Computed values

Compound  Symmetry  Case  Theory  Remark  Result
CNH* on Si-terminated C54-TiSi2(111)  -  -  rev-vdW-DF2  the surface itself rearranges  shortest C–Si bond length between adsorbate and surface 1.91 Å; shortest C–Ti bond length between adsorbate and surface 2.19 Å; shortest N–Si bond length between adsorbate and surface 1.83 Å; shortest N–Ti bond length between adsorbate and surface 2.22 Å; intramolecular C–N bond length of the adsorbed species 1.42 Å; intramolecular N–H bond length of the adsorbed species 1.02 Å
cubic gallium arsenide  -  vanadium replacing gallium  HSE06 hybrid DFT  -  nearest-neighbour distance dNN of V (neighbour: As), charge 0 2.45 Å; off-centre displacement of the V atom at charge 0 0.09 Å; nearest-neighbour distance dNN of V (neighbour: As), charge -1 2.48 Å; off-centre displacement of the V atom at charge -1 0.10 Å
water-induced Ge–O bond scission in the SiGe-oxide model cluster Ge(OH)3-OSiH3 in aqueous media  -  in neat water with 3 additional explicit waters, associative route  DLPNO-CCSD(T)/CBS//B3LYP-D4 plus ωB97M-V/SMD solvation  this method missed its lab check; in ωB97M-V/SMD it lies below a neighboring minimum, so is no barrier from that side  Gibbs free energy change from the isolated reactants to the second transition state (involving 2 H transfers) at 25 °C 70.4 kJ/mol; Gibbs energy ΔG of transition state 3 (hydrogen transfer step) with respect to infinitely separated reactants at 25 °C 62.9 kJ/mol; ΔG(isolated reactants → Ge–O cleavage TS4) at 25 °C 51.8 kJ/mol
the reaction Ti(CH3CH(CH3)O)3* → Ti(CH3CH(CH3)O)2* + CH3CH(CH3)O* on N/Ti-terminated TiN(100)  -  -  harmonic transition-state theory on optB88-vdW//rev-vdW-DF2  the same calculation in rev-vdW-DF2 missed its lab check on barriers  200 °C forward rate constant, log10(k/s⁻¹) -2.3; 300 °C forward rate constant, log10(k/s⁻¹) 0.1; 400 °C forward rate constant, log10(k/s⁻¹) 1.7; common logarithm of the rate constant of the back reaction in s⁻¹ per site, at 300 °C and unit coverages 7.3
Sn-doped t-ZrO2 (P42/nmc, 12.5% Sn on cation sites)  -  fully relaxed Zr28Sn4O64 supercell, one special quasi-random structure  r2SCAN+rVV10  -  ECN of Sn 5.5; average bond length of Sn 2.055 Å; ECN of Zr 6.4; average bond length of Zr 2.142 Å; ECN of O 3.1; average bond length of O 2.132 Å
α-quartz SiO2(0001) with 9.7 geminal silanols per nm²  -  etch step (*O)2Si(OH)2 + HF(g) + H2O(g) → (*O)SiF(OH)2 + *OH + H2O(g) (HF breaking the Si-O back bond, with H2O as the proton's relay), 1.44 nm² cell  ωB97M-V//r2SCAN+rVV10  r2SCAN+rVV10 missed its lab check on barriers; a better way to the gas may need less  largest cumulative energy rise from any state to a later one on the reaction and desorption pathway 1.43 eV
cubic BAs  F-43m  Ge on B's site, charge +1, no free-carrier scattering, 1e20 defects/cm³  PBEsol (partly with r2SCAN force constants) + T-matrix and Boltzmann transport  the same calculation in r2SCAN missed its lab check on dopants that give free carriers; from a small supercell, whose images affect the defect strongly  mean phonon scattering rate at 1.5 THz due solely to defect-induced IFC changes 0.062 ns⁻¹; mean phonon scattering rate at 2 THz due solely to defect-induced IFC changes 0.23 ns⁻¹; mean phonon scattering rate at 3 THz due solely to defect-induced IFC changes 2.1 ns⁻¹; mean phonon scattering rate at 4 THz due solely to defect-induced IFC changes 31 ns⁻¹; mean phonon scattering rate at 6 THz due solely to defect-induced IFC changes 32 ns⁻¹; mean phonon scattering rate at 8 THz due solely to defect-induced IFC changes 13 ns⁻¹
Si(100)-(2×1), with one Cl on each dimer atom  -  recoil ejection of Cl from the surface, kick 50° from the outward normal at a random open azimuth to the Cl atom, which has 1 Cl-Si bond to the surface and is outermost, 1.18 nm² cell at 0 K, one trajectory after a recoil of 5.899 eV  r2SCAN molecular dynamics  -  attractive force drawing Cl back to the surface after 16.68 fs 2.24 eV/Å; attractive force drawing Cl back to the surface after 39.2 fs 0.79 eV/Å; attractive force drawing Cl back to the surface after 68.08 fs -0.01 eV/Å; attractive force drawing Cl back to the surface after 99.98 fs 0.04 eV/Å; attractive force drawing Cl back to the surface after 129.4 fs 0.01 eV/Å; attractive force drawing Cl back to the surface after 162.96 fs 0.05 eV/Å
rock-salt tin monophosphide  -  r2SCAN lattice parameters and atomic positions  HSE06 hybrid DFT  -  Sharvin conductance per unit area through the (001) plane 0.729 ×10¹⁵ S/m²; Sharvin conductance per unit area through the (110) plane 0.831 ×10¹⁵ S/m²; Sharvin conductance per unit area through the (111) plane 0.873 ×10¹⁵ S/m²
amorphous ternary oxide containing gallium and zinc in a mole ratio of 1 to 2  -  O atom (bonded to 4 Zn; 3.82 Å from the defect) at an O vacancy holding two H (charge +2; as one H on metal and a hydroxyl; the missing O was bonded to 2 Ga and 1 Zn; nearest metals Ga at 1.8 Å, Ga at 1.9 Å, Zn at 2.3 Å, Zn at 2.7 Å and Zn at 3.6 Å)  r2SCAN meta-GGA  not checked against measurements; a learned potential made the glass; without the cell's charged background, about 0.2 eV higher per unit of positive charge; with the core hole its sign may differ  ΔEB(O 1s, initial state) with respect to the pristine-film O average 0.25 eV; initial-state O 1s core-level binding energy shift relative to the same atom in the defect-free structure 0.31 eV
Si2N2O  Cmc21  Al on Si's site, charge +1, spin 1, about C1 symmetry, nucleus: Al with 1 O at 1.67 Å and 3 N at 1.79 to 1.90 Å, part of the defect, 1.88 Å from the atom with the most spin  HSE06 hybrid DFT  -  Voronoi spin population of the atom -0.008 electrons; s-orbital spin population in the atom's PAW sphere -0.005 electrons; site-projected net spin of p character (PAW sphere) -0.011 electrons; d-orbital spin population in the atom's PAW sphere 0.002 electrons
a single Co adatom at an A step (with a square microfacet) of Al(111)  -  -  transition-state theory on RPBE with r2SCAN+rVV10's prefactor  the same calculation in r2SCAN+rVV10 missed its lab check on barriers; the adatom is metastable, as it's lower once it enters or rearranges the surface  jump rate per path parallel to the step at its foot, 25 °C 0.048 s⁻¹; jump rate per path parallel to the step at its foot, 100 °C 35 s⁻¹; jump rate per path parallel to the step at its foot, 250 °C 65000 s⁻¹; jump rate per path parallel to the step at its foot, 400 °C 4.2e+06 s⁻¹